Calculated properties

Sn₃AlPt₄Ca₂ in P4̄m2, #115 was studied in r2SCAN meta-GGA, where its plasma frequency ωp equals 4.60 eV, its RMS Fermi velocity equals 6.07 ×10⁵ m/s, its ρ0 × λ equals 14.6 ×10⁻¹⁶ Ω m², its minimum unscreened plasma frequency equals 2.56 eV, its ωp,max equals 5.34 eV and its electrical resistivity times electron mean free path (ρ·λ) for transport along the best axis equals 10.9 ×10⁻¹⁶ Ω m². Within r2SCAN meta-GGA, NbY₂C₂ in C2/c, #15 is found to have a K0 of 118 GPa.